{"compound": "InAl3B2N6", "space_group": "P3m1", "method": "DFT-LDA", "ΔH_f [eV atom⁻¹]": -0.97}
{"compound": "Na₂Li₂TeSe₃", "space_group": "P3m1, no. 156", "method": "r2SCAN+D4", "remark": "doubtful: it includes the strain energy of another functional's geometry", "ΔH_f [eV atom⁻¹]": -0.94}
{"compound": "Ta2NbWS8", "space_group": "P2/m", "method": "GGA-PBE", "ΔH_f [eV atom⁻¹]": -0.75}
{"compound": "LaIrSi₃", "space_group": "I4mm, no. 107", "method": "r²SCAN", "remark": "doubtful: it includes the strain energy of another functional's geometry", "ΔH_f [eV atom⁻¹]": -0.89}
{"compound": "CaTa₂Pb₂", "space_group": "P4/nmm, no. 129", "method": "LAK", "remark": "doubtful: it includes the strain energy of another functional's geometry", "ΔH_f [eV atom⁻¹]": 0.77}
{"compound": "ordered AlSe₀.₇₅S₀.₂₅", "space_group": "P3m1, no. 156", "method": "PBEsol+D3", "ΔH_f [eV atom⁻¹]": -0.72}
{"compound": "NaMnPbO4", "space_group": "Cmcm", "method": "PBE+U", "ΔH_f [eV atom⁻¹]": -1.62}
{"compound": "Pb₂ZrTiO₆", "space_group": "P4/mmm, no. 123", "method": "GGA-PBE", "remark": "doubtful: it includes the strain energy of another functional's geometry", "ΔH_f [eV atom⁻¹]": -2.35}
{"compound": "Mn4N", "space_group": "Pm-3m", "method": "revTPSS", "remark": "doubtful: it includes the strain energy of another functional's geometry", "ΔH_f [eV atom⁻¹]": -0.17, "measured": "formation enthalpy = -30.3 kcal/mol (ε, 298.15 K, combustion calorimetry)"}
{"compound": "Sc₂InGaSiO₈", "space_group": "Cm, no. 8", "method": "r²SCAN", "remark": "doubtful: it includes the strain energy of another functional's geometry", "ΔH_f [eV atom⁻¹]": -2.71}
{"compound": "Sb2GaAs3", "space_group": "I-4m2", "method": "MACE-MPA-0 (machine-learned potential)", "ΔH_f [eV atom⁻¹]": 0.10}
{"compound": "SnSi2GeSe8", "space_group": "P2", "method": "PBE+D3(BJ)", "remark": "doubtful: it includes the strain energy of another functional's geometry", "ΔH_f [eV atom⁻¹]": -0.28}